- regular Si-Si bond with added H and NH2 near the interface of nitrided SiO2 on Si(001), Si side of interface 1, d = 1.2 Å: HISS (remark: one site in one model; one charge is only metastable; a lower structure may be missing; the same calculation in HSE06 missed its lab check) Et − Ev (+2/0), Si -0.02 eV, Et − Ev (+1/0), Si -0.41 eV